Simulation summary

| Formula | Symmetry | Case | Theory | Calculated band gap [eV] |
|---|---|---|---|---|
| SrAuGe2 | Cmcm | +2% equibiaxial strain in (001) | DFT (PBEsol) | 0.00 |